{"formula": "Bi₂Ni₂S₅", "sg": "C2/m, #12", "xc": "r2SCAN+rVV10", "E_form [eV/atom]": -0.42}
{"formula": "Ir₂FeGa", "sg": "P4/mcc, #124", "xc": "r²SCAN", "E_form [eV/atom]": -0.33}
{"formula": "NaSrCd2GeBi", "sg": "P3m1", "xc": "r2SCAN+rVV10", "E_form [eV/atom]": -0.46}
{"formula": "ZrRuP₂", "sg": "Pbcm, #57", "xc": "r2SCAN+rVV10", "E_form [eV/atom]": -0.95}
{"formula": "NaV₄S₈", "sg": "Cm, #8", "xc": "r²SCAN", "E_form [eV/atom]": -1.14}
{"formula": "CuSn", "sg": "Cmcm, #63", "xc": "r²SCAN", "E_form [eV/atom]": 0.10}
{"formula": "SrLaMnSbO₆", "sg": "Pc, #7", "xc": "r2SCAN+U", "E_form [eV/atom]": -2.73}
{"formula": "ZnIrMoS4", "sg": "Imm2", "xc": "r²SCAN", "E_form [eV/atom]": -0.68}